Computed values

optB86b-vdW on r2SCAN geometries predicts that Ir migration by the interstitial mechanism in HfB2 [P6/mmm] (remark: not checked against measurements) has an E_m in the (001) plane of 3.99 eV, an upper limit on the migration energy for diffusion in all three dimensions of 4.49 eV, an E_int − E_min, with E_int for the true interstitial and E_min for the lowest-energy form, on a host site of 3.64 eV and an activation energy for migration as a true interstitial, with no stop on a host atom's site of 0.35 eV.
r2SCAN+rVV10//rev-vdW-DF2 gives H2O adsorbed on the Mo(321) surface precovered with 2.7 × 10^14 CH2CHCH2/cm² (simulation cell of 1.11 nm² in the surface plane) (remark: the same calculation in rev-vdW-DF2 missed its lab check on clean surfaces; the layer rearranges into a higher form than its reference, and a lower one may exist) a surface binding energy of the adsorbate, E_b (negative if bound) of -0.56 eV and an adsorption energy penalty vs. the clean surface (positive = weaker binding) of 0.42 eV.
CCSD(T)//ωB97X-D3(BJ) gives the gas-phase dissociative ionization e⁻ + Al(CH2SiMe3)Cl2 → AlCl2 + CH2SiMe3⁺ (rearranged) + 2 e⁻ (remark: not checked against measurements) a thermodynamic threshold energy at 0 K of 10.19 eV.
ωB97M-V/SMD//B3LYP-D4 predicts that the first saddle point on the reaction path for Ga–O bond rupture by HCl in water-solvated Ga(OH)F(H2O)-OGa(OH)2(H2O) (cluster model for Ga2O3) (3 further explicit waters, etchant at 1 mol/L, its parts already together, a path on which the metal first binds the new group; at this point: Ga-Cl forms) has a Wiberg bond index of the forming Ga–Cl bond of 0.26.
r2SCAN meta-GGA gives substitutional Al on the Zn site at a pure-edge threading dislocation (b = a) in zinc oxide (ZnO) [P63mc] (Burgers vector 1/3⟨11-20⟩, line along [0001], glide plane (1-100), core structure: 8 ring, one defect per 10.4 Å of line) a d_NN(Al) at the dislocation core, q = +1 of 1.74 Å, a q_Löwdin(Al) at the dislocation core, defect charge q = +1 of 1.05 e, a separation between the most favourable binding site and the centre of the dislocation core in charge state +1 of 1.8 Å and a Voronoi excess volume, before segregation, of its most favourable core site at charge +1 of -6.5 %.
DD-r2SCAN predicts that Ge_Al in alpha-alumina [R-3c] (μ_tot(q = -2) = 1 μB, μ_tot(q = -3) = 0 μB) (remark: one charge is never the lowest (negative U); such values missed their lab check) has a vertical defect-to-conduction-band transition energy, initial charge -3 of 2.97 eV and an E_em for hole capture at q = -3 (vertical, if radiative) of 7.18 eV.
rev-vdW-DF2 predicts that HfI4(g) + 2 Si2H6(g) → HfSi2(s) + 2 SiI2(g) + 6 H2(g) (remark: this method missed its lab check, putting depositions too far uphill) has a ΔE_rxn (electronic) of 2.44 eV, a thermodynamic driving force as ΔG of reaction at 200 °C, each gas at 1 bar of -0.53 eV, a thermodynamic driving force as ΔG of reaction at 300 °C, each gas at 1 bar of -1.09 eV and a thermodynamic driving force as ΔG of reaction at 400 °C, each gas at 1 bar of -1.65 eV.
rev-vdW-DF2 predicts that the reaction CH3N(C)CH2CH(CH3)O* → CH3N(C)CH2C(CH3)O* + H* on Ni(111) has a length of the breaking C-H bond in the transition state of 1.59 Å, a ν‡ (magnitude of the imaginary frequency, fixed slab) of 923 cm⁻¹, a net atomic Bader charges summed over the adsorbate in the transition state of -0.71 e and a change in forward activation energy on including zero-point energy of -0.21 eV.
PW6B95-D3(BJ)//ωB97X-D3(BJ) gives the gas-phase reaction MoCp2 + Si(NH2)(OSiH3)3 → MoH(NHSi(OSiH3)3)Cp2 (second reactant: a molecular model of an amino group on oxide; surface modeled: silicon oxynitride) (remark: not checked against measurements) a ΔH‡(298 K) relative to separated reactants on the singlet surface of 19.4 kJ/mol.
DD-r2SCAN predicts that Cl on O's site in cubic Y2O3 [Ia-3] (net spin 0 μB at charge +1 and 1 μB at charge 0) has a mass-weighted displacement ΔQ between charge states +1 and 0 of 2.78 amu^½ Å and a peak atomic displacement for the +1/0 charge-state pair of 0.14 Å.
r2SCAN meta-GGA gives Ta_Hf-Sc_Hf in monoclinic hafnium oxide (most stable geometry for each charge state) (remark: not checked against measurements) a relaxation volume for q = -1, E_F at the VBM of -0.3 Å3 and a V_rel (q = -1, E_F = CBM) of -1.2 Å3.
G0W0@ωB97X-D3(BJ)//ωB97X-D3(BJ) predicts that gaseous [AlH3]2 (name: aluminium trihydride dimer) (remark: not checked against measurements) has an E_B of occupied level 2 (numbered from the HOMO, degenerate levels grouped) of 11.9 eV, an E_B of occupied level 3 (numbered from the HOMO, degenerate levels grouped) of 12.2 eV, an E_B of occupied level 4 (numbered from the HOMO, degenerate levels grouped) of 12.8 eV, an E_B of occupied level 5 (numbered from the HOMO, degenerate levels grouped) of 14.0 eV and an E_B of occupied level 6 (numbered from the HOMO, degenerate levels grouped) of 17.6 eV.